First-principles data

| compound | space group | functional | result |
|---|---|---|---|
| TiNiPtIn | F-43m | DFT (r2SCAN) | Im ε_inter at ħω = 3 eV 21; Im ε_inter at ħω = 5 eV 11 |
| CaAg4ZnIn2 | R-3m, rhombohedral | DFT (r2SCAN) | Im ε_inter at ħω = 3 eV 7.5; Im ε_inter at ħω = 5 eV 3.1 |
| SrPd2Ge | P63/mmc, hexagonal | DFT (r2SCAN) | Im ε_inter at ħω = 0.5 eV 6.6; Im ε_inter at ħω = 0.75 eV 4.9; Im ε_inter at ħω = 1 eV 3.8; Im ε_inter at ħω = 1.25 eV 4.2; Im ε_inter at ħω = 1.5 eV 9.2; Im ε_inter at ħω = 2 eV 6.5 |
| ordered InTe0.5Se0.5 | I41/amd, tetragonal | r2SCAN+rVV10 | Im ε_inter at ħω = 3 eV 24; Im ε_inter at ħω = 5 eV 7.7 |